First-principles data

F-exchanged hydroxylated wurtzite ZnO(0001) (initially 5.6 bridging OH per nm², 1.8 OH per nm² converted to F), reaction OH(surface) + 1/2 F2(g) → F(surface) + 1/2 O2(g) + 1/2 H2(g), simulation cell with a 1.08 nm² cross-section parallel to the surface by HSE06//r2SCAN+rVV10 (remark: not checked against measurements; the polar slab has an unscreened field) -> cumulative average reaction energy up to this coverage, starting from zero -0.81 eV
Si₀.₅Ge₀.₅(100) with 13.1 O atoms per nm² adsorbed onto its 2×1 phase of doubly Cl-occupied dimers (one Cl on each atom), reaction 1/2 O2(g) → O(surface), simulation cell with a 1.23 nm² cross-section parallel to the surface by RPBE//r2SCAN+rVV10 (remark: r2SCAN+rVV10 missed its lab check on metals; a rebuilt layer, which a real surface needn't reach; one random arrangement of the alloy) -> cumulative average reaction energy up to this coverage, starting from zero -3.32 eV, mean differential reaction energy over the coverage step from 6.5 per nm² to this coverage -3.42 eV
hydroxylated β-Ga₂O₃(010) surface (5.8 terminal OH nm⁻², 5.8 bridging OH nm⁻²) after substitution of F for 0.7 OH nm⁻², reaction OH(surface) + 1/2 F2(g) → F(surface) + 1/2 O2(g) + 1/2 H2(g), simulation cell with a 1.37 nm² cross-section parallel to the surface by r2SCAN+rVV10 (remark: not checked against measurements) -> cumulative average reaction energy up to this coverage, starting from zero -0.77 eV
hydroxylated monoclinic HfO2(001), with 7.6 bridging OH per nm², after replacing 0.9 OH per nm² by F, reaction OH(surface) + 1/2 F2(g) → F(surface) + 1/2 O2(g) + 1/2 H2(g), 1.05 nm² cell by HSE06//r2SCAN+rVV10 (remark: not checked against measurements) -> cumulative average reaction energy up to this coverage, starting from zero -0.78 eV
initially unpassivated, dimerized germanium (100) in the buckled p(2×2) structure, after adsorbing 12.5 nitrogen atoms per nm², reaction N(g) → N(surface), simulation cell with a 1.28 nm² cross-section parallel to the surface by HSE06//r2SCAN+rVV10 (remark: r2SCAN+rVV10 missed its lab check on metals; a rebuilt layer, which a real surface needn't reach) -> cumulative average reaction energy up to this coverage, starting from zero -4.65 eV
Si(100)-(2×1), with one H on each dimer atom, after adsorbing 1.7 HF per nm², reaction HF(g) → HF(surface, split or whole), 1.18 nm² cell by rev-vdW-DF2//r2SCAN+rVV10 (remark: r2SCAN+rVV10 missed its lab check on metals; a rebuilt layer, which a real surface needn't reach) -> cumulative average reaction energy up to this coverage, starting from zero -1.33 eV, mean differential reaction energy over the coverage step from 0.8 per nm² to this coverage -1.50 eV
Al(100) + 18.9 O/nm² (adsorbed on the bare surface), reaction O(g) → O(surface), simulation cell with a 1.27 nm² cross-section parallel to the surface by rev-vdW-DF2//r2SCAN+rVV10 (remark: r2SCAN+rVV10 missed its lab check; a rebuilt layer, which a real surface needn't reach) -> cumulative average reaction energy up to this coverage, starting from zero -8.05 eV
Ru(0001) + 4.0 H/nm² (adsorbed on the bare surface), reaction H(g) → H(surface), simulation cell with a 0.76 nm² cross-section parallel to the surface by rev-vdW-DF2//r2SCAN+rVV10 (remark: r2SCAN+rVV10 missed its lab check) -> cumulative average reaction energy up to this coverage, starting from zero -3.04 eV
restructured amorphous Si₃N₄ surface bearing NH₂ and NH following exchange of 1.7 NH₂ per nm² for chlorine, reaction NH2(surface) + 1/2 Cl2(g) → Cl(surface) + 1/2 N2(g) + H2(g), simulation cell with a 1.16 nm² cross-section parallel to the surface by rev-vdW-DF2//r2SCAN+rVV10 (remark: not checked against measurements; its edge-sharing tetrahedra may be unusually reactive; one patch of a glass that a learned potential made) -> cumulative average reaction energy up to this coverage, starting from zero -0.51 eV
initially bare TiN(100), after adsorbing 11.2 F per nm², reaction F(g) → F(surface), 0.71 nm² cell by rev-vdW-DF2//r2SCAN+rVV10 (remark: not checked against measurements; the slab may be too thin) -> cumulative average reaction energy up to this coverage, starting from zero -5.17 eV
Cu(100) + 11.8 H/nm² (adsorbed on the bare surface), reaction H(g) → H(surface), simulation cell with a 1.01 nm² cross-section parallel to the surface by rev-vdW-DF2//r2SCAN+rVV10 (remark: r2SCAN+rVV10 missed its lab check) -> cumulative average reaction energy up to this coverage, starting from zero -2.55 eV
clean (110) surface of GaAs following HF adsorption to a coverage of 4.4 molecules/nm², reaction HF(g) → HF(surface, split or whole), simulation cell with a 1.35 nm² cross-section parallel to the surface by r2SCAN+rVV10 (remark: this method missed its lab check on metals) -> cumulative average reaction energy up to this coverage, starting from zero -1.12 eV, mean differential reaction energy over the coverage step from 2.2 per nm² to this coverage -1.18 eV